DFT results

Within r2SCAN+rVV10, WSe2 on SnS2 is found to have a binding energy per unit area of 14.9 meV Å⁻², a vdW gap width of 3.47 Å and an interfacial dipole step ΔV of -0.0532 eV.
1L-W₀.₇₅Mo₀.₂₅Se₂/1L-Bi₂Se₃ was studied in r2SCAN+rVV10 (remark: unreliable, as it has next to no gap), where its binding energy per unit area equals 15.3 meV Å⁻² and its vdW gap width equals 3.49 Å.